Calculated properties

Calculations on Sc diffusion by exchange with a vacancy in Al3Ni2 (P-3m1) (starting from Sc on Ni's site and a vacancy of Ni, whose lowest pair has Sc moved to Al's site) with r2SCAN yield a magnetic moment of Sc in the lowest-energy state of 0 Bohr magnetons, a relaxation volume in the lowest-energy state of 11.6 Å³, a closest Sc-Ni contact in the lowest-energy structure of 2.50 Å and a closest Sc-Al contact in the lowest-energy structure of 2.74 Å.